Computed values

A substitutional Ag impurity at the Zr site (Ag$_{\mathrm{Zr}}$) in monoclinic ZrO$_2$ in #14 (charge -2, spin 1/2, about C1 symmetry, nucleus: Zr with 7 O at 1.97 to 2.28 Å, 3.84 Å from the atom with the most spin) was studied in r²SCAN on HSE06 geometries (remark: hardly checked against measurements for such a metal; the isotropic part lacks core polarization; in a test radical the isotropic part was over 25% off the all-electron value), where its b(⁹¹Zr) (axial hf coupling, A∥ = a + 2b) equals -1.28 MHz.